Computed values

HSE06 ΔSCF predicts that an N atom (bonded to 3 Ga at 1.95 to 1.97 Å and 1 Hf at 2.29 Å; 0.9 Å into the GaN from the interface at the N face (000-1) of GaN) in a stack of HfO2 on GaN(0001) (remark: atoms' shifts narrowly missed their lab check; one small model of the interface) has a N 1s CLS vs. mean BE inside GaN of -0.34 eV. r²SCAN ΔSCF on HSE06 geometries predicts that an N atom (bonded to 1 Si at 1.91 Å and 3 Ga at 1.97 to 2.17 Å; 5.1 Å from the defect's centre; 0.6 Å into the Al0.25Ga0.75N from the interface at the N face (000-1) of Al0.25Ga0.75N) at an N vacancy (charge +3; 2.3 Å into the amorphous Si3N4 from the interface at the N face (000-1) of Al0.25Ga0.75N) in a stack of polar-oriented Al₀.₂₅Ga₀.₇₅N with Si₃N₄ overlayers (remark: atoms' shifts narrowly missed their lab check; one small model of the interface; includes a wider rearrangement of the stack) has a N 1s binding energy shift with respect to the same atom without the defect of 2.09 eV. RPBE ΔSCF on r²SCAN+rVV10 geometries predicts that an N atom (bonded to 3 Si) of intact adsorbed trisilylamine on pristine (001) facet of C54-type TiSi₂ (coverage = 0.64/nm2) (remark: not checked against measurements; the thin slab distorts; the surface is metastable, as it has a lower form; at best metastable, as a reacted form is lower; a bond of the surface opens) has a XPS chemical shift of N 1s vs. N bonded to 3 Si in SiH₃(NSi₂H₆)(g) (adsorbate-free surface work function added) of -2.24 eV. PBEsol ΔSCF on r²SCAN+rVV10 geometries gives a surface N atom (bonded to 3 H and Al; donating 3 H bonds to N; level with the surface's top heavy atom; one of 3 alike) of AlN(0001) with 0.75 ML NH₂ and 0.25 ML NH₃ together capping every top Al atom (remark: its lab check passed, but had no case like this; the slab has an unscreened polarization field; the slab's own field lowers the top's lines by roughly 0.55 eV against the substrate's) a N 1s BE shift from the substrate signal of 2.43 eV.